First-principles data

When MnCoAl2 (P4/mmm) is calculated with RPA@PBEsol (remark: doubtful: it includes the strain energy of another functional's geometry), the E_f is -0.3 eV per atom.

When ordered Zr1.5Ti1.5Sn (P-6m2) is calculated with r2SCAN-L, the calculated energy band gap is 0.0 eV.